DFT results

compound & space group & functional & remark & mixing energy relative to PbCd2Zn3Se6 and PbHg2Zn3Se6 in the Cm structure [meV per atom] \\
\hline
CdHgPbSe6Zn3 & Cm & DFT (PBE) & doubtful: the cell and its end members may not have kept one structure & 3.760 \\